First-principles data

A neutral vacant oxygen site (Va$_\text{O}$) (site 4 of 5) in vanadium(V) oxide (V$_2$O$_5$) [Cc] (28-atom supercell) was studied in PBEsol+DMFT, where its largest lasting magnetic moment of any d shell in the paramagnetic regime equals 0.855 μB and its largest equal-time local magnetic moment of any d shell equals 1.640 μB. Ca$_3$Ni$_2$Zn$_2$Sb$_4$ [P$\bar{3}$m1] was studied in PBEsol+DMFT, where its largest lasting magnetic moment of any d shell in the paramagnetic regime equals 0.303 μB and its largest equal-time local magnetic moment of any d shell equals 0.954 μB.